Calculations on the point defect P_i in Nb3C (space group Pmmn, No. 59) with r²SCAN (remark: with one C atom pushed out of its site) yield a volume that one added P atom takes up of 17.8 Å³.

Calculations on the point defect P_i in K2Cs2TeO5 (space group P42/mnm, No. 136) with r²SCAN yield a volume that one added P atom takes up of 53.1 Å³ and a change of the cell's net moment with one P atom added of 1 μB.

With r²SCAN, we obtain for the point defect P_i in Zn7Mo (space group Fm-3m, No. 225) a volume that one added P atom takes up of 20.3 Å³ and a change of the cell's net moment with one P atom added of 0.00 μB.

Calculations on the point defect P_i in Ni2Ca5Sb (space group I4/mcm, No. 140) with r²SCAN (remark: with one Ni atom pushed out of its site) yield a volume that one added P atom takes up of 9.6 Å³.

Calculations on the point defect P_i in Zn2SiO4 (zinc silicate) (space group Pbca, No. 61) with r²SCAN yield a volume that one added P atom takes up of 23.3 Å³ and a change of the cell's net moment with one P atom added of 0.00 μB.

Calculations on the point defect P_i in Al2Ta3C (space group P4132, No. 213) with r²SCAN yield a volume that one added P atom takes up of 15.5 Å³ and a change of the cell's net moment with one P atom added of 0.00 μB.

With r2SCAN+U, we obtain for the point defect P_i in Fe4La2Ba6O15 (space group Cc, No. 9) a volume that one added P atom takes up of 37.1 Å³ and a change of the cell's net moment with one P atom added of 1 μB.

Calculations on the point defect P_i in In2MgGeN4 (space group I-42m, No. 121) with r²SCAN yield a volume that one added P atom takes up of 20.4 Å³ and a change of the cell's net moment with one P atom added of 0.93 μB.